At the HSE level, Pb2CdS3 (Immm) (remark: doubtful) shows a CBM effective mass of 0.21 m₀.

At the LDA level, AgAlSeSO8 (Cm) shows a CBM effective mass of 0.58 m₀.

At the SCAN level, Ag3InTiSe4 (P-43m) shows a CBM effective mass of 1.20 m₀.

At the r²SCAN level, Cu3ScIn2O6 (C2/m) shows a CBM effective mass of 0.62 m₀.

At the r²SCAN+rVV10 level, Lu2Si2O7 (P21/c) shows a CBM effective mass of 0.46 m₀.

According to r²SCAN, MgZn4CdHg4Se4Te6 (P1) has a CBM effective mass of 0.06 m₀.

According to LDA, Sr2Zr3O8 (C2/m) has a CBM effective mass of 1.26 m₀.

At the BLYP level, ZnAg2SiS4 (Fmm2) shows a CBM effective mass of 0.21 m₀.

According to TASK, Cs2NaLiGe2F12 (C2) has a CBM effective mass of 0.99 m₀.

According to LDA, VPO5 (P4/nmm) (remark: doubtful: it relaxed to a cell whose proportions differ from the given one's by over 8%) has a CBM effective mass of 1.61 m₀.

According to HSE, Ca2Al2SiGeO8F2 (C2) has a CBM effective mass of 0.46 m₀.

At the GGA-PBEsol level, Ag4In2SbAsSe8 (Cm) (remark: doubtful) shows a CBM effective mass of 0.46 m₀.

At the r²SCAN+D3(BJ) level, a sheet of AgC4N3 (Ima2) (2 layers) shows a CBM effective mass of 1.69 m₀.

According to GGA-PBEsol, Sc4N2Se3 (C2/m) has a CBM effective mass of 0.65 m₀.

According to optPBE-vdW, silver antimony sulfide (Pnma) has a CBM effective mass of 0.37 m₀.

At the r²SCAN level, Fr5AuBr4 (I4/mmm) shows a CBM effective mass of 0.45 m₀.

At the GGA-PBEsol level, ScGa2F9 (P-3m1) shows a CBM effective mass of 0.58 m₀.

According to optB88-vdW, a sheet of ZrPt2Se5Te (Cm) (2-layer slab) has a CBM effective mass of 0.67 m₀.

According to LDA, Y2TaNbN4O2 (C2) has a CBM effective mass of 0.36 m₀.

According to r²SCAN, CaV2O6 (C2/c) has a CBM effective mass of 2.52 m₀.

According to rev-vdW-DF2, Janus SnSSe (P3m1) has a CBM effective mass of 0.32 m₀.

At the HSE level, Ag3AuIn4O8 (R-3m) shows a CBM effective mass of 0.44 m₀.

According to LDA, Li2TlAsSe2S2 (Fmm2) has a CBM effective mass of 0.38 m₀.

At the GGA-PBEsol level, Cu4C4N4TeSeS2 (Cm) shows a CBM effective mass of 0.64 m₀.

At the rVV10 level, a sheet of scandium oxybromide (Pmmn) (3-layer slab) shows a CBM effective mass of 1.13 m₀.

According to GGA-PBEsol, CuAlSeS (Cc) has a CBM effective mass of 0.16 m₀.

At the r²SCAN+rVV10 level, Sn2InSbTe5 (P21) shows a CBM effective mass of 0.35 m₀.

At the GGA-PBEsol level, MgLaNO (Pmc21) shows a CBM effective mass of 0.35 m₀.

According to GLLB-SC, Mo4Se2STe5 (Cm) has a CBM effective mass of 0.85 m₀.

According to r²SCAN+rVV10, a sheet of Mg2Ga2S5 (P-3m1) (2-layer slab) has a CBM effective mass of 0.20 m₀.

At the GGA-PBEsol level, CdHfN2 (P3m1) shows a CBM effective mass of 0.21 m₀.

At the optB88-vdW level, orthorhombic potassium niobate shows a CBM effective mass of 0.47 m₀.